Crystal; Symmetry; System; Functional; Remark; Result; observed
Zr2TaRu6In3; Cmmm; -; DFT (PBEsol); -; bulk modulus 203 GPa; -
Ca3Al2GaSi2NbO14; C2; -; SevenNet-l3i5 (machine-learned potential); -; "transverse acoustic velocity vT in polycrystalline form 3.264 km s⁻¹; θD from elastic constants 469.9 K"; -
ordered ScAl0.5Ga0.5; Fm-3m; -; hybrid DFT (HSE06); -; calculated energy gap 0.00 eV; -
ordered Hf0.5Zr0.5RuSn; P-4m2; -; SCAN+rVV10; -; volume 20.7 Å³/atom; -
ZrS3; P21/m; -; rVV10; without LO-TO splitting; highest Γ-point phonon frequency 499 cm^-1; highest zone-centre phonon = 527 cm⁻¹ (298 K, Ag mode, Raman)
YAl3N4; R3m; -; r²SCAN+D3(BJ); -; "lowest zone-centre optic mode frequency (negative when imaginary) 44.17 cm^-1; average high-frequency dielectric constant 5.268; polarization-averaged long-wavelength refractive index 2.295; signed birefringence (nε − nω) -0.133"; -
Mo4C; I41/amd; -; DFT (r2SCAN); -; volume 13.8 Å³/atom; -
MgZn2Se3; P31m; -; PET-OMAD-S+D3(BJ) (machine-learned potential); -; E_form -0.78 eV per atom; -
ordered Hg0.5Zn0.5GeBi2; I-4; -; DFT (PBEsol); -; E_form 0.19 eV per atom; -
Ba3Ta2O8; R-3m; -; r²SCAN+D3(BJ)-ATM; -; "average high-frequency dielectric constant 3.479; polarization-averaged long-wavelength refractive index 1.865; signed birefringence (nε − nω) 0.031"; -
KY2NbO6; C2/m; -; MACE-MPA-0 (machine-learned potential); -; lowest zone-centre optic mode frequency (negative when imaginary) 77.41 cm^-1; -
Heusler MnCo2Si; Fm-3m; -1% biaxial strain in the (001) plane; PET-OMat-S (machine-learned potential); without LO-TO splitting; highest Γ-point phonon frequency 309 cm^-1; -